Calculated properties

At the LAK on r2SCAN geometries level, an O atom (neighbours Ga at 1.79 Å (which has 4 O), Ga at 1.89 Å (3 O), Ga at 2.00 Å (5 O); 2.77 Å from the defect) at an O vacancy with one H 3.0 Å away (charge +1; as H on metal; the missing O was bonded to 2 In and 2 Ga; the metals nearest to the vacant site are In at 2.2 Å, Ga at 2.4 Å, Ga at 2.4 Å, In at 2.8 Å and Ga at 3.4 Å) in amorphous In-Ga oxide (In:Ga = 1:1) (remark: such values missed their lab check; a learned potential made the glass) shows a quadrupole coupling C_Q of ¹⁷O of 5.70 MHz and a field-gradient asymmetry η of 0.63.
At the HSE06-D3(BJ)//r2SCAN+rVV10 level, the reaction BCl3(g) → BCl2* + Cl* (dissociative adsorption) at the two atoms of the upper terrace's last dimer (bare Si and bare Si) on otherwise H-terminated Si(001)-(2×1) with rebonded SB steps (4.73 nm² cell) (remark: r2SCAN+rVV10 missed its lab check on barriers; a bare dimer is flat rather than buckled in some state; a barrierless path may exist) shows an activation barrier (from the adsorbed state) of -0.01 eV, a transition-state energy (relative to the separated reactants) of -0.43 eV, a reverse barrier of 2.00 eV and an overall barrier (largest rise from any state to a later one) of 0.00 eV.
At the DFT (r2SCAN) level, a Zn atom (bonded to 5 O at 1.95 to 2.22 Å) in amorphous 3:1:1 indium-gallium-zinc oxide (defect-free, quenched sample 7) (remark: such values missed their lab check; a learned potential made the glass; the sign means little, as η is near 1) shows a quadrupole coupling C_Q of ⁶⁷Zn of -16.9 MHz and a field-gradient asymmetry η of 0.92.
At the rev-vdW-DF2//r2SCAN+rVV10 level, the reaction Ta(NMe2)5 → Ta(NMe2)4* + NMe2* (dissociative adsorption) on bare Ge(100), with buckled dimers (p(2×2)) (1.28 nm² cell) (remark: not checked against measurements) shows an adsorption energy before reaction (negative if bound) of -0.99 eV, a reaction energy (from the separated reactants to the product) of -1.44 eV and a reaction energy (from the separated reactants to the product, at the best site found) of -1.56 eV.
According to rev-vdW-DF2, the reaction Cu(iPr-amd)* → Cu(CH3CH(CH3)NC(CH3)NC(CH3)CH3)* + H* on Al/Cu-terminated θ-CuAl2(101) (iPr-amd: N,N'-diisopropylacetamidinate) has a C-H distance in the transition state (breaking bond) of 1.96 Å, a magnitude of the transition state's imaginary frequency (rigid slab) of 601 cm-1, a net Bader charge on the adsorbate in the transition state of -1.75 e and a zero-point correction to the forward barrier of -0.26 eV.
At the harmonic transition-state theory on r2SCAN+rVV10//rev-vdW-DF2 level, the reaction Rh(CH2CHCH2)(CO)2* → Rh(CO)2* + CH2CHCH2* on Si-terminated MnP-type RhSi(011) (axes b < a < c) precovered with 7.6 CH3 per nm² (1.58 nm² cell) (remark: the same calculation in rev-vdW-DF2 missed its lab check on clean surfaces' barriers; the layer rearranges into a higher form than its reference, and a lower one may exist; the saddle has no imaginary mode on a rigid slab; the search may have missed a lower arrangement of the layer; may be too fast, as any rise to the separated fragments isn't counted) shows a log10 of the forward rate constant in s⁻¹ (200 °C) of 10.7, a log10 of the forward rate constant in s⁻¹ (300 °C) of 11.3 and a log10 of the forward rate constant in s⁻¹ (400 °C) of 11.6.
According to ωB97M-V/SMD//B3LYP-D4 with no outer waters, the aqueous conversion of [La(C2H3O2)2(H2O)5]⁺ (distorted capped square antiprismatic, singlet, ligand bound by 4 carboxyl O) to [La(C2H3O2)2(H2O)6]⁺ (capped square antiprismatic, singlet, ligand bound by 3 carboxyl O) (balanced by liquid water; ligand, in any protonation state: acetate) (remark: not checked against measurements) has a standard Gibbs energy change at 25 °C of 7.7 kJ/mol.
At the PBEsol on r2SCAN geometries level, the model's only Al atom bonded to four Mo and two O in the amorphous Al2O3 in a stack of amorphous Al2O3 between Mo(110) electrodes (remark: atoms' shifts narrowly missed their lab check; one small model of the interface; the stack has a lower, rebuilt form; the shift's zero is unsure by a few tenths of an eV; the frozen core made Al's shifts 12% off in test molecules) shows an initial-state Al 2p binding-energy shift (relative to the mean line 3 to 5.5 Å from the metal in the amorphous Al2O3) of 0.01 eV.
According to DFT (r2SCAN), antipolar orthorhombic (Pbca) ZrO2 with La on 6.25% of the cation sites and compensating vacancies on 1.56% of the O sites (clamped to the polar phase's (001) plane at -3% biaxial strain, in its own lowest orientation, one quasi-random Zr30La2O63 cell) (remark: not checked against measurements) has a shortest edge of the pseudocubic cell of 4.946 Å, a middle edge of the pseudocubic cell of 5.157 Å and a longest edge of the pseudocubic cell of 5.348 Å.
At the optB88-vdW//rev-vdW-DF2 level, SiH2I2 adsorbed on Si-terminated PtSi(011) (axes b < a < c) precovered with 5.1 F per nm² (1.58 nm² cell) (remark: the same calculation in rev-vdW-DF2 missed its lab check on clean surfaces; it may split as it lands) shows an adsorption energy (negative if bound) of -0.58 eV.
According to PBE0-D3(BJ)//ωB97X-D3(BJ), the formation of Al(GeH2Cl)Cl2 from AlCl3 and GeH2 via gas-phase insertion (remark: the bond is only partly broken in the product) has a reaction enthalpy at 298 K of -134.3 kJ/mol.
According to harmonic transition-state theory on r2SCAN+rVV10//rev-vdW-DF2, the step MoOF4* + B* → MoOF3* + BF* on Mo(110) with a preadsorbed B coverage of 23.2 nm⁻² (1.12 nm² cell) (remark: the same calculation in rev-vdW-DF2 missed its lab check on clean surfaces' barriers; the barrier may be too high, as the path starts above the reactants' lowest state; the barrier may be too low, as DFT didn't follow the whole path; DFT didn't follow the whole path; may be too fast, as any rise to the separated fragments isn't counted) has a log10 of the forward rate constant in s⁻¹ (200 °C, per site at unit coverages) of 2.0, a log10 of the forward rate constant in s⁻¹ (300 °C, per site at unit coverages) of 3.9 and a log10 of the forward rate constant in s⁻¹ (400 °C, per site at unit coverages) of 5.3.
According to harmonic transition-state theory on RPBE//rev-vdW-DF2, SiH2I2* dissociation to SiHI2* + H* on the (10-12) face of Si-terminated NbSi2 carrying 7.8 CH3O per nm² (1.53 nm² cell) (remark: the surface itself rearranges; includes a transfer of charge that depends on the cell, and is probably overstated; the barrier may be too high, as the path starts above the reactants' lowest state; the layer rearranges into a higher form than its reference, and a lower one may exist; the barrier may be too low, as DFT didn't follow the whole path) has a log10 of the backward rate constant in s⁻¹ (300 °C, per site at unit coverages) of -0.5.
According to r2SCAN+rVV10 on rescaled r2SCAN geometries, the C_{i} defect in silver [Fm-3m, cubic] (most stable site, C next to 6 Ag, C taken from diamond) (remark: the same calculation in r2SCAN missed its lab check on heats of solution) has a solution energy (without zero-point energy) of 4.10 eV.
At the HISS level, the H_{i}–S_{C} pair in 4H-silicon carbide (on the quasi-cubic site of C, net spin 0 μB at charge +3 and 1 μB at charge +2) (remark: a lower electronic state was found; it has rearranged away from the named sites; one charge is never the lowest (negative U); the pair isn't bound at some charges; such values missed their lab check) shows a relaxation energy (charge +3, from the geometry of charge +2) of 3.04 eV.
According to r2SCAN + T-matrix, the Ag_{Zn} defect in indium gallium zinc oxide [R3m, rhombohedral] (ordered model, charge +1) (remark: not checked against measurements; the defect's scattering is probably a little low; a charged defect's resonance can depend on the cell's size; the real, disordered material conducts heat much less well) has a lowest resonant phonon-scattering frequency (sharp or broad, from the scattering phase shifts) of 2.1 THz.